DFT results

When an Al dopant on a Si site neighboring Si on the N site in beta-trisilicon tetranitride [P63/m] (charge +1, spin 1/2, on the N site with 3 Si at a mean 1.73 Å, about C1 symmetry, nucleus: N with 2 Si at 1.68 to 1.71 Å and 1 Al at 1.79 Å, 2.67 Å from the atom with the most spin) is calculated with PBEsol on HSE06 geometries (remark: this charge is never the stable one), the isotropic ¹⁴N hyperfine coupling a is 22.4 MHz, the axial ¹⁴N hyperfine coupling b (A∥ = a + 2b) is 4.89 MHz and the net spin on the atom (in its Voronoi cell) is 0.098 electrons.

When a Co dopant on an As site in monoclinic diarsenic triselenide (4e Wyckoff site, 3 Se neighbours, mean distance 2.42 Å) is calculated with r2SCAN+rVV10 (remark: this charge state isn't settled), the Bader charge of the Co atom (defect charge +1) is 0.63 e and the Bader charge of the Co atom (defect charge 0) is 0.70 e.